Relaxed structures from a DFT study of Ni(dmap)2 adsorbed on Al/Ni-terminated NiAl(110) precovered with 1.8 CH3CH(CH2)CH3 per nm²

They can include metastable forms and reference structures, such as a clean host or a free molecule. Learned potentials proposed many of the starting structures, and made any amorphous part.

A slab (Al56C22H51N2Ni57O2, net moment 1.3 μB), relaxed in rev-vdW-DF2 with the first 56 atoms held:
190
Lattice="14.112 0 0 -4.704 11.6418 0 0 0 27.5" pbc="T T F"
Ni 0 0 6
Ni 7.056 0 6
Al 4.704 0.832 6
Al 11.76 0.832 6
Ni 2.352 1.663 6
Ni 9.408 1.663 6
Al 0 2.495 6
Al 7.056 2.495 6
Ni 4.704 3.326 6
Ni 11.76 3.326 6
Al 2.352 4.158 6
Al 9.408 4.158 6
Ni 0 4.989 6
Ni 7.056 4.989 6
Al -2.352 5.821 6
Al 4.704 5.821 6
Ni 2.352 6.652 6
Ni 9.408 6.652 6
Al 0 7.484 6
Al 7.056 7.484 6
Ni -2.352 8.316 6
Ni 4.704 8.316 6
Al 2.352 9.147 6
Al 9.408 9.147 6
Ni 0 9.979 6
Ni 7.056 9.979 6
Al -2.352 10.81 6
Al 4.704 10.81 6
Ni 3.528 0 8.037
Ni 10.584 0 8.037
Al 1.176 0.832 8.037
Al 8.232 0.832 8.037
Ni 5.88 1.663 8.037
Ni 12.936 1.663 8.037
Al 3.528 2.495 8.037
Al 10.584 2.495 8.037
Ni 1.176 3.326 8.037
Ni 8.232 3.326 8.037
Al -1.176 4.158 8.037
Al 5.88 4.158 8.037
Ni 3.528 4.989 8.037
Ni 10.584 4.989 8.037
Al 1.176 5.821 8.037
Al 8.232 5.821 8.037
Ni -1.176 6.652 8.037
Ni 5.88 6.652 8.037
Al 3.528 7.484 8.037
Al 10.584 7.484 8.037
Ni 1.176 8.316 8.037
Ni 8.232 8.316 8.037
Al -1.176 9.147 8.037
Al 5.88 9.147 8.037
Ni -3.528 9.979 8.037
Ni 3.528 9.979 8.037
Al 1.176 10.81 8.037
Al 8.232 10.81 8.037
Ni 0.003 0.002 10.015
Ni 2.349 1.679 10.032
Al 7.044 2.487 10.016
Ni 4.702 3.329 10.016
Al 4.697 5.819 10.041
Al 11.745 5.818 10.041
Al -0.003 7.497 10.049
Ni -2.323 8.335 10.045
Ni 4.699 8.323 10.005
Al 9.412 9.143 10.026
Ni 7.051 9.992 10.015
Al 4.704 10.817 10.036
Al 4.693 0.814 10.074
Al 11.765 0.827 10.067
Ni 9.424 1.683 10.074
Al 0.016 2.508 10.066
Ni 11.739 3.308 10.078
Al 2.351 4.159 10.084
Al 9.408 4.157 10.104
Ni 0.034 5.008 10.051
Ni 7.063 5.006 10.095
Ni 2.342 6.632 10.066
Ni 9.36 6.626 10.119
Al 7.052 7.489 10.092
Al 2.349 9.149 10.054
Al -2.34 10.816 10.072
Ni 2.324 11.624 10.067
Ni 0 9.979 10.17
Ni 8.122 3.285 11.938
Ni -1.164 6.646 11.938
Ni -3.558 9.97 11.947
Ni 3.551 9.987 11.944
Ni 5.913 1.661 11.95
Ni 12.958 1.658 11.961
Ni 3.581 5.017 11.987
Ni 10.639 5.004 12.005
Ni 5.801 6.655 11.957
Ni 1.161 8.318 11.951
Ni 8.274 8.39 11.952
Ni -1.188 11.604 12.027
Ni 5.874 11.614 11.969
Al 1.183 0.816 12.127
Al 8.241 0.811 12.111
Al 3.582 2.435 12.104
Ni 1.194 3.296 12.057
Al -1.149 4.159 12.07
Al 3.522 7.54 12.143
Al 10.615 7.483 12.079
Al 5.848 4.141 12.161
Al 1.161 5.867 12.242
Al 5.886 9.145 12.163
Al 8.225 10.833 12.177
Al 10.598 2.438 12.284
Al 8.185 5.84 12.41
Al 1.188 10.8 12.446
Al -1.202 9.102 12.513
C 1.753 4.764 13.938
H 1.488 3.667 13.95
H 10.495 4.529 13.995
C 10.328 3.421 14.08
H 2.846 4.774 14.142
O 1.113 10.759 14.28
H 9.272 3.334 14.403
C 8.248 6.359 14.409
H 8.67 7.384 14.369
O -1.269 9.184 14.358
H 6.111 6.694 14.464
H -3.764 9.934 14.482
H 2.99 11.628 14.49
H -2.813 7.805 14.552
H 1.003 0.532 14.686
H 6.123 1.664 14.701
H 1.562 7.501 14.749
H 10.82 0.782 14.832
H 12.287 2.802 14.775
H 6.52 4.268 14.948
H -0.02 5.613 14.857
H 8.989 5.746 14.954
H 4.042 2.446 15.059
C 1.03 5.411 15.149
Ni -0.752 10.979 15.094
C 2.11 11.352 15.113
C 11.262 2.896 15.191
C 6.918 6.404 15.173
C -2.288 8.579 15.158
C 1.691 6.736 15.533
C -3.328 9.645 15.456
C 6.237 1.032 15.6
H 3.185 9.56 15.605
C 10.822 1.509 15.662
C 6.553 5.036 15.741
H 2.774 6.592 15.694
C 1.035 0.354 15.769
H 7.128 8.466 15.852
H 11.667 4.871 16.031
H -1.115 6.98 15.995
H 0.005 0.131 16.116
H 9.798 1.552 16.076
C 4.18 2.177 16.116
H 0.519 3.5 16.076
H 9.962 9.249 16.087
C 2.609 10.335 16.133
N -2.755 10.875 16.068
N 4.888 0.884 16.211
H 5.567 5.062 16.232
H 1.382 1.269 16.264
H 6.92 1.553 16.301
C 1.007 4.452 16.343
C 6.943 7.466 16.278
C -1.665 7.861 16.348
C 11.312 3.882 16.363
H 11.489 1.125 16.452
H 7.301 4.709 16.486
H 1.261 7.136 16.465
H 3.197 2.092 16.595
H 4.752 2.977 16.622
H 1.774 9.831 16.643
H 2.035 4.234 16.681
H 10.307 4.015 16.799
H 5.985 7.503 16.825
H -0.945 8.51 16.871
H 3.265 10.808 16.881
H 7.745 7.252 17.006
H -2.438 7.527 17.058
H 11.986 3.528 17.161
H 0.457 4.888 17.194
C -2.719 10.726 17.538
C 5.044 0.553 17.646
H -1.957 10.004 17.847
H 0.771 11.197 17.769
H -3.705 10.387 17.913
H 2.201 0.055 17.999
H 4.071 0.586 18.144
H 5.708 1.291 18.135
